{"formula": "ordered Mg0.5Cd0.5S", "sg": "I4_1/amd, tetragonal", "xc": "PBEsol", "E_f [eV atom⁻¹]": -1.0}
{"formula": "BiTeO", "sg": "I4/mmm, tetragonal", "xc": "PBEsol", "E_f [eV atom⁻¹]": -0.7}
{"formula": "LaInCN2O2", "sg": "P3m1, trigonal", "xc": "LDA", "E_f [eV atom⁻¹]": -1.5}
{"formula": "ordered BeTe0.75Se0.25", "sg": "Amm2, orthorhombic", "xc": "r²SCAN+D3(BJ)-ATM", "E_f [eV atom⁻¹]": -0.5}
{"formula": "LiAcPH", "sg": "P4/nmm, tetragonal", "xc": "HSE06", "E_f [eV atom⁻¹]": -1.1}
{"formula": "MoTaSe4", "sg": "P-6m2", "xc": "SCAN", "remark": "doubtful: it includes the strain energy of another functional's geometry", "E_f [eV atom⁻¹]": -0.8}
{"formula": "Sn2HfSiO6", "sg": "R3, rhombohedral", "xc": "r²SCAN+rVV10", "E_f [eV atom⁻¹]": -2.5}
{"formula": "Rh-Ni-Al compound Rh3NiAl4", "sg": "P4/mmm, tetragonal", "xc": "optB88-vdW", "E_f [eV atom⁻¹]": -1.0}